Formula  Case  Theory  Remark  Zinc-67 quadrupolar coupling C_Q [MHz]
amorphous InGaZnO4 of low density (5.24 g/cm³)  Zn atom (bonded to 4 O; 3.80 Å from the defect) at interstitial H (charge -1; as H on metal; nearest metals Zn at 1.8 Å, In at 1.9 Å, In at 2.8 Å, Ga at 2.8 Å and In at 3.1 Å)  LAK on r2SCAN geometries  such values missed their lab check; a learned potential made the glass; usually not the lowest form at this charge  26.6